1. BaGaAlO4 (P21): DFT (r2SCAN) enthalpy of formation -2.88 eV/atom
2. HOTm (P2_1/c): DFT (r2SCAN) enthalpy of formation -2.53 eV/atom
3. P4SZn3 (Pna2_1): r2SCANh enthalpy of formation -0.41 eV/atom
4. Ti2CH2 (P-3m1): optB86b-vdW enthalpy of formation -0.77 eV/atom
5. Bi2HfMnO6 (R3): r2SCAN+U enthalpy of formation -2.22 eV/atom
6. Ba2F6Hg (P-3m1): r2SCAN0 enthalpy of formation -3.36 eV/atom
7. AgCu3Mg4Sb4 (I-4c2): r2SCAN+rVV10 enthalpy of formation -0.26 eV/atom
8. Ca2Pb (Pnma): hybrid DFT (HSE06) enthalpy of formation -0.65 eV/atom [experimental value: formation enthalpy = -212 kJ/mol (298 K)]
9. In4O5W (I4/m): r2SCAN+rVV10 enthalpy of formation -1.49 eV/atom
10. ClGaSe (Pnnm): DFT (r2SCAN) enthalpy of formation -1.02 eV/atom
11. Mn2Si (P4/nmm): DFT (r2SCAN) enthalpy of formation -0.27 eV/atom
12. Cu2Hf2Nb3 (P4/nmm): DFT (r2SCAN) enthalpy of formation -0.08 eV/atom